Calculated properties

We ran a mean-field microkinetic model on rev-vdW-DF2 (worse than guessing on published processes) on thermal ALD of TiSi2 on Si/Ti-terminated C54-TiSi2(131) (axes a < b < c) from Ti(CH3)2Cp2, then SiCl4, then H2 (doses: 10 Pa for 2 s then 100 Pa for 10 s then 100 Pa for 10 s, with 5 s purges) (remark: this model missed its lab check; the model has no sink for the precursor's carbon, so any that stays limits growth; no growth of TiSi2, with solid C favoured; that may be false, as this functional puts deposition too far uphill) and found that its net growth per cycle (GPC) of Si at 100 °C is 0.00 atoms/nm² and its net growth per cycle (GPC) of Ti at 100 °C is 0.00 atoms/nm².